DFT results

| compound | functional | remark | reaction energy at infinite separation of the adsorbed species [eV] |
|---|---|---|---|
| surface reaction CH₃CHO(ads) + O(ads) → CH₂CHO(ads) + OH(ads) on Ru(0001) | RPBE//rev-vdW-DF2 | not checked against measurements | 0.39 |
| PF₂O* → PFO* + F* on Mo(110) | optB88-vdW//rev-vdW-DF2 | not checked against measurements | -0.65 |
| the reaction SiH2F* → SiHF* + H* on Ir(211) | RPBE//rev-vdW-DF2 | not checked against measurements; a pose with a barely broken bond is lower | -1.35 |
| SiHCl₃(ads) → SiCl₃(ads) + H(ads) on Si-terminated PtSi(011) (axes b < a < c) | RPBE//rev-vdW-DF2 | not checked against measurements | -1.25 |